Simulation summary

GdZnGa in P6_3/mmc was studied in DFT-r2SCAN, where its ρλ figure of merit along the worst transport axis equals 19.9 ×10⁻¹⁶ Ω m² and its transport spin polarization Pt equals 3 %. Within r2SCAN+rVV10, TaSbSe4 in C2/m is found to have a ρλ figure of merit along the worst transport axis of 389 ×10⁻¹⁶ Ω m². Ni25Si9 in P-3 was studied in DFT-r2SCAN, where its ρλ figure of merit along the worst transport axis equals 25.2 ×10⁻¹⁶ Ω m². Zr2Pd3 in I4/mmm was studied in DFT-r2SCAN, where its ρλ figure of merit along the worst transport axis equals 19.0 ×10⁻¹⁶ Ω m². Within DFT-r2SCAN, Mg2Pd5Si3 in Cmc2_1 is found to have a ρλ figure of merit along the worst transport axis of 36.8 ×10⁻¹⁶ Ω m². Within DFT-r2SCAN, HfZnAl4 in Cmmm is found to have a ρλ figure of merit along the worst transport axis of 19.0 ×10⁻¹⁶ Ω m². Ag4NiF7 in P-1 was studied in r2SCAN+U, where its ρλ figure of merit along the worst transport axis equals 826 ×10⁻¹⁶ Ω m². Nb3In in P4/mmm was studied in DFT-r2SCAN, where its ρλ figure of merit along the worst transport axis equals 23.2 ×10⁻¹⁶ Ω m². RuZn2Si in P6_3/mmc was studied in DFT-r2SCAN, where its ρλ figure of merit along the worst transport axis equals 22.7 ×10⁻¹⁶ Ω m². Within DFT-r2SCAN, Co7Ge4 in P-6m2 is found to have a ρλ figure of merit along the worst transport axis of 30.3 ×10⁻¹⁶ Ω m². Within DFT-r2SCAN, La2Rh4Ga3Sn in P-4m2 is found to have a ρλ figure of merit along the worst transport axis of 37.3 ×10⁻¹⁶ Ω m². CaSc4Ir5 in P4/mmm was studied in DFT-r2SCAN, where its ρλ figure of merit along the worst transport axis equals 17.9 ×10⁻¹⁶ Ω m². Ti4Ge2CN in P-3m1 was studied in DFT-r2SCAN, where its ρλ figure of merit along the worst transport axis equals 22.6 ×10⁻¹⁶ Ω m². Within DFT-r2SCAN, ScHfPTe in R3m is found to have a ρλ figure of merit along the worst transport axis of 212 ×10⁻¹⁶ Ω m². Within DFT-r2SCAN, Ti6IrP2 in P-62m is found to have a ρλ figure of merit along the worst transport axis of 32.2 ×10⁻¹⁶ Ω m². Within DFT-r2SCAN, TiTa2Nb2B6 in Cmmm is found to have a ρλ figure of merit along the worst transport axis of 19.0 ×10⁻¹⁶ Ω m².